DFT results

ScNiRh4In2 [P4/mmm] was studied in r2SCAN, where its Sc 3d projected DOS at the Fermi level (states/eV per Sc atom) equals 0.11, its Ni 3d projected DOS at the Fermi level (states/eV per Ni atom) equals 0.81, its Rh 4d projected DOS at the Fermi level (states/eV per Rh atom) equals 0.25, its In 5s projected DOS at the Fermi level (states/eV per In atom) equals 0.007 and its In 5p projected DOS at the Fermi level (states/eV per In atom) equals 0.071. Al<sub>5</sub>Co<sub>4</sub>Mn [P4/mmm] was studied in r2SCAN, where its N(E<sub>F</sub>) equals 0.30 per eV per atom. Within r2SCAN+U, UTl<sub>2</sub>NaI<sub>8</sub> [P2/m] is found to have a NN U–I separation of 2.93 angstrom, a NN Na–I separation of 3.14 angstrom and a NN Tl–I separation of 3.24 angstrom. C<sub>5</sub>H<sub>8</sub>N<sub>2</sub>O<sub>4</sub>S [P2<sub>1</sub>/c] was studied in r2SCAN+rVV10 shifted to the HSE06 gap, where its index of refraction along b at a wavelength of 589 nm equals 1.53, its n (λ = 589 nm, E at 9° to c) equals 1.75 and its refractive index at 589 nm for light polarized almost perpendicular to the bc plane equals 1.94.